nitrogen dangling bond with two Ga neighbours and one Al neighbour plus an added H atom, near the interface of Si3N4 grown on the polar faces of Al0.25Ga0.75N, 1.1 Å into the Al0.25Ga0.75N from its (000-1) nitrogen-face interface with Si3N4 (interface 2); HISS (remark: one site in one model; a lower structure may be missing; not checked against measurements); E_bind of H (isolated-atom reference, positive = stable against loss of the atom), same charge 0 with and without the atom: 4.89 eV; energy cost of removing the bound H as a free atom with the Fermi energy at the valence band edge E_v of Al0.25Ga0.75N: 4.89 eV; binding energy relative to an isolated H atom with the Fermi level at midgap of Al0.25Ga0.75N (positive = bound): 4.64 eV; binding energy relative to an isolated H atom with the Fermi level at the conduction band minimum of Al0.25Ga0.75N (positive = bound): 2.34 eV